Calculated properties

compound, space group, system, theory, remark, result
InGaZnO4 in a low-density amorphous state at 4.75 g/cm³, -, "H atom (neighbours In at 1.84 Å (which has 4 O), Zn at 1.85 Å (4 O); nearest O at 2.60 and 2.61 Å) at an O vacancy holding one H (charge 0; as H on metal; the missing O was bonded to 2 In and 1 Zn; nearest metals In at 2.1 Å, Zn at 2.5 Å, In at 2.5 Å, Zn at 2.6 Å and Zn at 3.7 Å)", r2SCAN meta-GGA, a learned potential made the glass; this form is never the stable one in HSE06, net s spin on the atom (in its PAW sphere) 0.011 electrons
amorphous oxide of In and Zn in the atomic ratio 5:1, -, "In atom (neighbours O at 2.07, 2.14, 2.15, 2.15 and 2.19 Å; nearest metal Zn at 3.02 Å; 2.54 Å from the defect) at an O vacancy (charge +2; the missing O was bonded to 2 In and 1 Zn; nearest metals Zn at 2.1 Å, In at 2.5 Å, In at 2.5 Å, Zn at 2.6 Å and In at 3.4 Å)", HSE06 on r2SCAN geometries, "such values missed their lab check, which had only other elements; a learned potential made the glass", quadrupole coupling C_Q of ¹¹⁵In -261 MHz; field-gradient asymmetry η 0.56
dissociation of adsorbed SiH2I2 into SiHI2* and H* on Si-terminated TaSi2(10-12) bearing 7.9 CH3O per nm², -, 1.53 nm² cell, harmonic transition-state theory on r2SCAN+rVV10//rev-vdW-DF2, "the same calculation in rev-vdW-DF2 missed its lab check on clean surfaces' barriers; the layer has a lower arrangement that the search missed; the surface itself rearranges; counts from the reactant's rearranged layer; the top may be too high, as its layer is in a higher form than the reactant's; the search may have missed a lower arrangement of the layer; may include a further rebuilding of the surface", "log10 of the reaction probability per collision from the gas (300 °C, if the layer doesn't block it) -14.1"
"the aqueous cleavage of the Si-C bond of SiF3-CH2Cl (a cluster model of a low-k film, as made or after a plasma) by HF2⁻", -, "3 further explicit waters, etchant at 1 mol/L, associative path", PBE0-D3(BJ)/SMD//B3LYP-D4, this method missed its lab check, "Gibbs energy barrier at 25 °C (largest rise from the reactants or any minimum reached first) 92.0 kJ/mol; log10 of the Eyring rate per bond in s⁻¹ (25 °C, 1 mol/L of etchant) -3.3"
α-cristobalite SiO2(101) surface with 2.4 OSi(CH3)3 and 2.4 OH groups per nm², -, "N atom (in a molecule with no bond to the surface; bonded to 2 C; accepting an H bond from O) of intact adsorbed imidazole, coverage 0.61 per nm²", r2SCAN+rVV10, one of several forms of this termination, shortest bond length N-C 1.32 Å; longest bond length N-C 1.37 Å; hydrogen-bond length from H to its acceptor (accepted from O) 1.72 Å; height above the adsorbate-free surface's top heavy atom -1.1 Å
adsorbate-free W (110) facet, -, "C atom (bonded to H and 2 C, and to W of the surface; one of 2 alike) of intact adsorbed benzotriazole, coverage 0.88 per nm²", RPBE ΔSCF on r2SCAN+rVV10 geometries, "its lab check passed, but had no case like this", "core-level C 1s binding energy (from the Fermi level, calibrated to one measured line) 284.06 eV"
hydroxylated (001) surface of anatase TiO2 with 4.7 terminal OH groups per nm², -, "C atom (in C12H21O2Ti; bonded to 3 H and O; one of 2 alike) of the adsorbed product of the step O-H* + Ti(C5Me5)(OMe)3 → O-Ti(C5Me5)(OMe)2* + MeOH, coverage 0.78 per nm²", r2SCAN+rVV10, the real surface's full reconstruction is left out; the product may have lower forms, shortest bond length C-H 1.09 Å; longest bond length C-H 1.10 Å; bond length C-O 1.41 Å; height above the adsorbate-free surface's top heavy atom 2.7 Å
cobalt-containing Σ = 3 (111)[1-10] symmetrical tilt (coherent twin) boundary in face-centred cubic Rh, -, "substituting for Rh, 1.33 solute atoms per nm²", r2SCAN + Landauer transport, this method missed its lab check on pure metals' clean boundaries; what a magnetic solute adds depends strongly on the functional; may not be converged, specific resistance added to the clean boundary's 0.0534 fΩ m²; specific resistance 0.127 fΩ m²; mean electron reflection probability 21.9 %; Landauer conductance per area 1.726 ×10¹⁵ S/m²
subsurface interstitial B under the Ni-terminated δ-Ni2Si(100) surface, -, "axes b < a < c, 1.9 B atoms/nm², most stable site up to 2.15 Å deep", BEEF-vdW on rescaled rev-vdW-DF2 geometries, the same calculation in rev-vdW-DF2 missed its lab check on pure metals; the clean slab may be magnetic, "absorption energy (B taken from gaseous BH3 minus 3/2 H2, negative if exothermic) -0.78 eV"
gaseous Mo(NtBu)2(NH2)2, -, name: diamidobis(tert-butylimido)molybdenum, binary-encounter-Bethe (BEB) theory on G0W0 levels//ωB97X-D3(BJ), not checked against measurements, "electron-impact ionization rate coefficient (Maxwellian electrons, kT = 2 eV) 1.3e-15 m³/s; electron-impact ionization rate coefficient (Maxwellian electrons, kT = 3 eV) 9.6e-15 m³/s; electron-impact ionization rate coefficient (Maxwellian electrons, kT = 5 eV) 5.8e-14 m³/s; electron-impact ionization rate coefficient (Maxwellian electrons, kT = 10 eV) 2.9e-13 m³/s"
cubic IrAl, Pm-3m, "vacancy-mediated migration of Bi, on Al's site, paired with a vacancy of Al", r2SCAN meta-GGA, not checked against measurements; the ideal crystal is unstable in this method; an upper bound; activation energies built on it missed their lab check, migration barrier (in all three dimensions) 2.13 eV; top of the highest hop in which the guest moves (above the lowest guest-vacancy pair) 1.25 eV
"aqueous conversion of [LaCl2(OH)(H2O)4] (distorted pentagonal bipyramidal, singlet) to [LaCl2(OH)(H2O)5] (dodecahedral, singlet)", -, balanced by liquid water, ωB97M-V/SMD//B3LYP-D4 with no outer waters, not checked against measurements, standard Gibbs energy change at 25 °C 6.7 kJ/mol
amorphous 3:1:1 indium-gallium-zinc oxide, -, "O atom (bonded to 1 In and 2 Ga at 1.87 to 2.16 Å), defect-free, quenched sample 8", r2SCAN meta-GGA, such values missed their lab check; a learned potential made the glass, quadrupole coupling C_Q of ¹⁷O 5.18 MHz; field-gradient asymmetry η 0.79
bare m-HfO2(-111) surface, -, "one impact of a neutral 50 eV Ar atom, incident at 55° from the normal, on a line that passes 1.49 Å from O 0.6 Å below the top and 0.70 Å from Hf 0.9 Å below the top, slab at 0 K, at the moment of the greatest force on the projectile", PBEsol on r2SCAN geometries, "not checked against measurements; one trajectory, not a mean", potential energy (relative to the slab at rest and the projectile far away) 25.34 eV
gas-phase ligand exchange Ta((CH3)3CN)(N(CH3)2)3 + SiH2I2 → Ta((CH3)3CN)(N(CH3)2)2I + SiH2IN(CH3)2, -, -, PBE0-D3(BJ)//ωB97X-D3(BJ), not checked against measurements; a far lower saddle may exist, "transition-state enthalpy at 298 K (relative to the separated reactants, singlet path, step 2 of 2) -25.7 kJ/mol"
h-BN, -, "(Al_{B}–B_{N}) defect complex, at the measured lattice, charge +3, spin 1/2, about Cs symmetry, nucleus: N with 3 B at 1.43 to 1.49 Å, 3.17 Å from the atom with the most spin, mean of 2 alike", HSE06 hybrid DFT, -, isotropic ¹⁴N hyperfine coupling a 1.34 MHz; axial ¹⁴N hyperfine coupling b (A∥ = a + 2b) 1.39 MHz; quadrupole coupling eQVzz/h of ¹⁴N 0.91 MHz; field-gradient asymmetry η 0.61; net spin on the atom (in its Voronoi cell) 0.024 electrons; net s spin on the atom (in its PAW sphere) 0.001 electrons
interstitial F at the Σ5 (310)[001] symmetric tilt grain boundary in fluorite CoSi2, -, one solute atom per 0.89 nm², RPBE, not checked against measurements, "segregation energy from its most stable form, which pushes one Co off its site into an interstice, in bulk CoSi2 (negative if bound) (most stable site) -1.36 eV"
interstitial H near the SiO2/Si(111) interface, -, "9.0 Å into the Si from interface 2, bonded to 2 Si at charge +1, bonded to 1 Si at charge -1", HSE06 hybrid DFT, one site in one model, "length of the H atom's shortest bond, to Si (charge state +1) 1.592 Å; intrinsic atomic orbital (IAO) charge of the H atom (charge state +1) -0.14 e"
GaP, -, "Br_{i} defect, in the lowest form on its migration path", HSE06 hybrid DFT, not checked against measurements, "lowest principal value of the elastic dipole (positive if it expands the crystal) (charge +1, Fermi level at the valence band top) 8.2 eV; middle principal value of the elastic dipole (positive if it expands the crystal) (charge +1, Fermi level at the valence band top) 8.8 eV; highest principal value of the elastic dipole (positive if it expands the crystal) (charge +1, Fermi level at the valence band top) 29.0 eV"
amorphous In-Ga-Zn oxide (In:Ga:Zn = 4:1:1), -, "O atom (neighbours Ga at 1.88 Å (which has 4 O), Ga at 1.96 Å (4 O), Zn at 2.15 Å (3 O), In at 2.16 Å (5 O); 2.33 Å from the defect) at an O vacancy (charge 0; the missing O was bonded to 2 In, 1 Ga and 1 Zn; nearest metals Zn at 1.7 Å, Ga at 2.0 Å, In at 2.4 Å, In at 2.6 Å and Ga at 3.2 Å)", r2SCAN with a full core hole, such values missed their lab check; a learned potential made the glass, shift of the onset of the O K-edge absorption (relative to the same atom without the defect) -0.35 eV; shift of the centroid of the O K-edge absorption (relative to the same atom without the defect) -0.22 eV
"Ta(CH3)3Cl2* → Ta(CH3)3Cl* + Cl* on H-precovered, Al-terminated Al3Ta(110) (17.2 H/nm²)", -, 1.4 nm² cell, RPBE//rev-vdW-DF2, "the barrier may be too high, as the path starts above the reactants' lowest state; the surface itself rearranges; the layer rearranges into a higher form than its reference, and a lower one may exist; the search may have missed a lower arrangement of the layer; may include a further rebuilding of the surface; any barrier to entering the layer is left out", energy of the transition state relative to the gas-phase reactant 1.42 eV
Co(0001) (clean surface), -, "ordered monolayer of the carboxylic acid C8H8O2 (R-COOH → RCOO* + ½ H2, R = benzyl)", BEEF-vdW on rev-vdW-DF2 geometries, this kind of calculation missed its lab check, "packing density with the lowest energy per molecule (out of 3.17, 3.81 and 4.76) 3.17 molecules/nm²"
gaseous AlH(NMe2)2, -, name: bis(dimethylamido)hydridoaluminium, binary-encounter-Bethe (BEB) theory on G0W0 levels//ωB97X-D3(BJ), not checked against measurements, electron energy at the peak of the ionization cross section 71 eV
gaseous GeEt3Cl, -, name: chlorotriethylgermane, binary-encounter-Bethe (BEB) theory on G0W0 levels//ωB97X-D3(BJ), not checked against measurements, electron energy at the peak of the ionization cross section 69 eV